Simulation summary

the copper silver gallium selenide CuAgGa₂Se₄ [I-4] was studied in r²SCAN0 (remark: doubtful: it includes the strain energy of another functional's geometry), where its formation energy referenced to the I-42d phases of AgGaSe₂ and CuGaSe₂ equals 11.22 meV/atom.